| Compound | Method | Remark | Result |
|---|---|---|---|
| tetragonal SrWO₄(001) grown on tetragonal NiSi₃P₄(100) | r2SCAN+rVV10 with HSE06 band edges | - | VBM of SrWO₄ relative to NiSi₃P₄ -2.63 eV; CBM of SrWO₄ relative to NiSi₃P₄ 2.41 eV |
| cubic BAs(110) grown on cubic MgRh₂O₄(110) | r2SCAN+rVV10 with HSE06 band edges | - | VBM of BAs relative to MgRh₂O₄ 0.67 eV; CBM of BAs relative to MgRh₂O₄ -0.69 eV |
| I-42d ZnSiAs2(110) on P-4m2 AlGaAs2(112) [zincblende (110)], fit 3 | r2SCAN+rVV10 with dielectric-dependent hybrid r2SCAN band edges | not checked against measurements | VBM of ZnSiAs₂ relative to AlGaAs₂ 0.17 eV; CBM of ZnSiAs₂ relative to AlGaAs₂ 0.09 eV |
| monoclinic ScAl₃N₄(010) [wurtzite (11-20)] grown on tetragonal CuBSe₂(101) | r2SCAN+rVV10 with HSE06 band edges | - | VBM of ScAl₃N₄ relative to CuBSe₂ -1.83 eV; CBM of ScAl₃N₄ relative to CuBSe₂ 0.86 eV |
| monoclinic Y₂SiO₅(101̄) grown on cubic YNiBi(100) | r2SCAN+rVV10 with HSE06 band edges | - | VBM of Y₂SiO₅ relative to YNiBi -5.03 eV; CBM of Y₂SiO₅ relative to YNiBi 1.31 eV |
| cubic HfO₂(111) grown on hexagonal WS₂(0001) | r2SCAN+rVV10 with HSE06 band edges | - | VBM of HfO₂ relative to WS₂ -2.12 eV; CBM of HfO₂ relative to WS₂ 1.80 eV |
| orthorhombic ZrO₂(210) grown on hexagonal ZnO(112̄0) | r2SCAN+rVV10 with HSE06 band edges | - | VBM of ZrO₂ relative to ZnO -0.18 eV; CBM of ZrO₂ relative to ZnO 2.80 eV |
| orthorhombic ZnO₂H₂(010) grown on trigonal HfSe₂(0001) | r2SCAN+rVV10 with HSE06 band edges | - | VBM of ZnO₂H₂ relative to HfSe₂ -1.51 eV; CBM of ZnO₂H₂ relative to HfSe₂ 2.41 eV |
| cubic AlSb(100) grown on cubic CdSe(100), lattice match 3 | HSE | - | VBM of AlSb relative to CdSe 0.94 eV |
| F-43m AlP(110) on Pnma YF3(010) | r2SCAN+rVV10 with HSE06 band edges | - | VBM of AlP relative to YF₃ 5.66 eV; CBM of AlP relative to YF₃ -2.39 eV |
| tetragonal AgAlSe₂(101) grown on tetragonal AgGaS₂(101) | r2SCAN+rVV10 with HSE06 band edges | not checked against measurements | VBM of AgAlSe₂ relative to AgGaS₂ 0.18 eV; CBM of AgAlSe₂ relative to AgGaS₂ 0.22 eV |
| I-42d ZnSnAs2(101) on I41/amd ScVO4(100) | r2SCAN+rVV10 with HSE06 band edges | - | VBM of ZnSnAs₂ relative to ScVO₄ 3.68 eV; CBM of ZnSnAs₂ relative to ScVO₄ 0.18 eV |